{"compound": "LaCdGaTiO6", "space_group": "Pc, No. 7", "method": "r²SCANh, of the electrons alone, at long wavelengths", "n_max − n_min": 0.024, "refraction index": 2.215}
{"compound": "InGaSe3", "space_group": "Cm", "method": "r²SCAN+rVV10", "enthalpy of formation [eV atom⁻¹]": -0.67}
{"compound": "Ca2H2Te", "space_group": "I4/mmm, No. 139", "system": "(103) face", "method": "r²SCAN", "valence band maximum below the vacuum level [eV]": 3.80}
{"compound": "orthorhombic AgInS2", "system": "temperature: 600, bands: hse06, carriers: holes, doping: 19", "method": "perturbation theory (r²SCAN)", "ε∞ used in AMSET": 6.5}
{"compound": "Cs4Li3Fe2Cr3O16", "space_group": "P3, No. 143", "method": "r²SCAN+U", "total magnetic moment per atom [Bohr magnetons per atom]": 0.04}
{"compound": "MnAlSi", "space_group": "P4/nmm, No. 129", "method": "r²SCAN", "enthalpy of formation [eV atom⁻¹]": -0.28}
{"compound": "Pb2ZnO3", "space_group": "Cmc21", "method": "HSE", "computed lowest direct bandgap [eV]": 3.64, "computed Eg (with SOC) [eV]": 3.45, "volumetric mass density [g/cm^3]": 7.55, "decomposition energy (negative if stable) [meV per atom]": 36}
{"compound": "ordered Mg0.2Zn0.8Se", "space_group": "P3m1, No. 156", "method": "r²SCAN", "average volume per atom [Å³/atom]": 23.4}
{"compound": "ordered Cd0.5Zn0.5Sb", "space_group": "P21/c, No. 14", "system": "temperature: 300", "method": "derived from AMSET without the carriers' screening of phonons (r²SCAN's bands fitted to HSE06's, with spin-orbit coupling), and from the phonons' Boltzmann equation (r²SCAN+rVV10)", "maximum n-type thermoelectric figure of merit at 600 K (κL scaled from 300 K)": 2.76}
{"compound": "Ba3Pd2S", "space_group": "Cmmm, No. 65", "method": "GGA-PBEsol", "average volume per atom [Å³/atom]": 30.7}
{"compound": "zinc-blende BeTe", "measured": "smallest direct gap = 4.1 eV (298 K)", "method": "GGA-PBEsol", "computed lowest direct bandgap [eV]": 3.61}
{"compound": "Nb4SnTe", "space_group": "P4mm, No. 99", "method": "r²SCAN+rVV10", "volumetric mass density [g/cm^3]": 8.49, "decomposition energy (negative if stable) [meV per atom]": 177, "E_coh [eV atom⁻¹]": 5.63, "DOS at the Fermi level [per eV per atom]": 0.72}